formula	symmetry	functional	result
YNaS$_{2}$	No. 166	DFT (r2SCAN)	highest phonon frequency ω$_{max}$ 333 1/cm; highest Γ-point LO phonon wavenumber 333 1/cm; centroid of the phonon DOS 187 1/cm; equivalent Debye temperature for the first phonon frequency moment 359 K; largest phonon DOS gap 0 1/cm; zero-point energy 34.8 meV/atom
Heusler MnRu$_{2}$Si	No. 225	DFT (r2SCAN)	highest phonon frequency ω$_{max}$ 371 1/cm; centroid of the phonon DOS 231 1/cm; equivalent Debye temperature for the first phonon frequency moment 443 K; largest phonon DOS gap 0 1/cm; zero-point energy 42.9 meV/atom; c$_{v}$ at 298 K 0.313 J g⁻¹ K⁻¹